{"formula": "oxygen vacancy (V_O) in amorphous indium tantalum oxide with In:Ta = 5:1", "case": "mean over sites", "xc": "r2SCAN", "remark": "a learned potential made the glass; not checked against measurements", "lowest single-hop barrier, charge +2, vacancy moving [eV]": 0.60}
{"formula": "O-site Cl dopant in amorphous InGaZnO (In/Ga/Zn = 1/4/1)", "case": "mean over sites", "xc": "HSE06", "remark": "a learned potential made the glass; not checked against measurements; a lower hop is often missed; one hop doesn't show how mobile it is", "smallest single-hop migration energy barrier for Cl at charge +1 [eV]": 1.78}
{"formula": "interstitial O in amorphous In-Ga oxide (In:Ga = 1:2)", "case": "mean over sites", "xc": "HISS", "remark": "a learned potential made the glass; not checked against measurements; it may sooner change its charge at most sites; a lower hop is often missed", "lowest single-hop barrier (charge 0, the O-O bond passes to another pair of O) [eV]": 1.86}
{"formula": "hydrogen interstitial defect in amorphous In-Sn-Zn oxide of metal composition In:Sn:Zn = 1:1:1", "case": "mean over sites", "xc": "HSE06", "remark": "a learned potential made the glass; not checked against measurements; in r2SCAN it would probably ionise first at some sites; a larger cell would probably lower r2SCAN's barrier at some sites", "lowest barrier for a single H hop between metal atoms, charge state -1 [eV]": 1.00}
{"formula": "an interstitial N2 molecule in amorphous In2O3", "case": "mean over sites beside voids", "xc": "HISS", "remark": "a learned potential made the glass; not checked against measurements; a lower hop is often missed; one hop doesn't show how mobile it is; the sites that gave a value needn't be typical", "smallest site-to-site hopping barrier of N₂ (one hop, charge 0) [eV]": 1.51}
{"formula": "molecular N₂ at an interstitial site in a-In-Zn-O (In:Zn atomic ratio 1:5)", "case": "mean over sites beside voids", "xc": "HISS", "remark": "a learned potential made the glass; not checked against measurements; a lower hop is often missed; one hop doesn't show how mobile it is", "smallest site-to-site hopping barrier of N₂ (one hop, charge 0) [eV]": 1.59}
{"formula": "oxygen interstitial defect in amorphous In-Ga-Zn oxide of metal composition In:Ga:Zn = 4:2:3", "case": "mean over sites", "xc": "DD-PBE0", "remark": "a learned potential made the glass; not checked against measurements; it may sooner change its charge at some sites; a lower hop is often missed; the sites that gave a value needn't be typical", "lowest single-hop barrier (charge -2, the spare oxide ion moves on) [eV]": 0.64}
{"formula": "fluorine interstitial defect in amorphous In-Ga-Zn oxide of metal composition In:Ga:Zn = 2:3:1", "case": "mean over sites", "xc": "HISS", "remark": "a learned potential made the glass; not checked against measurements; a lower hop is often missed; one hop doesn't show how mobile it is", "smallest single-hop migration energy barrier for F at charge -1 [eV]": 1.12}
{"formula": "H_i defect in amorphous In-Ti oxide, cation ratio In:Ti = 5:1", "case": "mean over sites", "xc": "DD-PBE0", "remark": "a learned potential made the glass; not checked against measurements; in r2SCAN it would probably ionise first at some sites", "lowest barrier for a single H hop between metal atoms, charge state -1 [eV]": 0.67}
{"formula": "H at an O vacancy site in amorphous In Hf oxide with In and Hf in the atomic ratio 5:1", "case": "mean over sites", "xc": "r2SCAN", "remark": "a learned potential made the glass; not checked against measurements; in r2SCAN it would probably ionise first at some sites", "smallest single-jump barrier for metal-bonded H to form a hydroxyl group, charge state +1 [eV]": 1.22, "lowest barrier for a single H hop between metal atoms, charge state +1 [eV]": 1.18}
{"formula": "interstitial H in amorphous In-Ga-Sn oxide (In:Ga:Sn = 4:1:1)", "case": "mean over sites", "xc": "HSE06 (relaxed in HSE06)", "remark": "a learned potential made the glass; not checked against measurements; in r2SCAN it would probably ionise first at most sites", "lowest barrier for a single H hop between metal atoms, charge state -1 [eV]": 0.84}
{"formula": "interstitial F in amorphous In-Ga-Zn oxide (In:Ga:Zn = 1:3:2)", "case": "mean over sites", "xc": "HSE06 (relaxed in HSE06)", "remark": "a learned potential made the glass; not checked against measurements; a lower hop is often missed; one hop doesn't show how mobile it is", "smallest single-hop migration energy barrier for F at charge -1 [eV]": 1.13}
{"formula": "an interstitial H2 molecule in amorphous In-Ga-Zn oxide (In:Ga:Zn = 5:1:3)", "case": "mean over sites beside voids", "xc": "HSE06", "remark": "a learned potential made the glass; not checked against measurements", "smallest site-to-site hopping barrier of H₂ (one hop, charge 0) [eV]": 1.07}
{"formula": "O_i defect in amorphous Ga-Zn oxide, cation ratio Ga:Zn = 1:5", "case": "mean over sites", "xc": "r2SCAN", "remark": "a learned potential made the glass; not checked against measurements; it may sooner change its charge at most sites; a lower hop is often missed", "lowest single-hop barrier (charge 0, the O-O bond passes to another pair of O) [eV]": 1.04}
{"formula": "H_i defect in amorphous In-Sn oxide, cation ratio In:Sn = 5:1", "case": "mean over 8 sites with 3 In around the hydroxyl's O", "xc": "HSE06", "remark": "a learned potential made the glass; not checked against measurements", "lowest one-hop O–O proton transfer barrier, q = +1 [eV]": 0.65}
{"formula": "O-site Cl dopant in amorphous InGaZnO (In/Ga/Zn = 2/1/1)", "case": "mean over sites", "xc": "HSE06", "remark": "a learned potential made the glass; not checked against measurements; a lower hop is often missed; one hop doesn't show how mobile it is", "smallest single-hop migration energy barrier for Cl at charge +1 [eV]": 1.74}
{"formula": "H_i defect in amorphous Sn-Zn oxide, cation ratio Sn:Zn = 1:2", "case": "mean over sites", "xc": "HSE06", "remark": "a learned potential made the glass; not checked against measurements; only 6 of 18 sites gave a value; in r2SCAN it would probably ionise first at some sites", "smallest single-jump barrier for metal-bonded H to form a hydroxyl group, charge state -1 [eV]": 0.86}
{"formula": "hydrogen interstitial defect in amorphous In-Al-Zn oxide of metal composition In:Al:Zn = 3:1:2", "case": "mean over sites", "xc": "HSE06", "remark": "a learned potential made the glass; not checked against measurements", "lowest one-hop O–O proton transfer barrier, q = +1 [eV]": 0.69}